Computed values

Q: What does r²SCAN give for orthorhombic WPt2Cu intermetallic [Cmmm, No. 65]?
A: The average DOS within approximately ±0.4 eV of the Fermi level is 0.475 states/eV per atom.

Q: What does optB88-vdW give for a zirconium-on-niobium substitution (ZrNb) (next to 12 Cr, 3 Nb and 1 W) in trigonal Nb3WCr8 intermetallic [P3m1, No. 156] (1 in 9)?
A: The average DOS within approximately ±0.4 eV of the Fermi level is 1.233 states/eV per atom.

Q: What does HSE give for Pt3Au [C2/m]?
A: The average DOS within approximately ±0.4 eV of the Fermi level is 0.802 states/eV per atom.

Task: estimate the AM05 result for LaCuIrGe2 [I-4m2].
Answer: average DOS within approximately ±0.4 eV of the Fermi level 0.645 states/eV per atom

Q: What does r²SCAN+rVV10 give for tetragonal Zr2PbO2 (zirconium lead oxide) [I4/mmm, No. 139]?
A: The average DOS within approximately ±0.4 eV of the Fermi level is 0.421 states/eV per atom.

Task: estimate the GGA-PBEsol result for a neutral nickel-on-cobalt antisite defect (NiCo) in tetragonal Co8NiB2Si4 [I-42m, No. 121] (30-atom cell).
Answer: average DOS within approximately ±0.4 eV of the Fermi level 0.804 states/eV per atom

Task: estimate the GGA-PBEsol result for Mg substituting for Ag (site 3 of 4) in Ag2Cu3In [P3m1] (1 in 16).
Answer: average DOS within approximately ±0.4 eV of the Fermi level 0.314 states/eV per atom

Task: estimate the r²SCAN result for monoclinic Pt5Ni7 intermetallic [C2/m, No. 12].
Answer: average DOS within approximately ±0.4 eV of the Fermi level 0.976 states/eV per atom, spin polarisation near the Fermi level -59.30 %, G_VRH 90.69 GPa, VRH-averaged elastic modulus E 239.4 GPa, largest on-site spin moment 0.999 Bohr magnetons and Poisson's ratio ν_H in the Hill approximation 0.320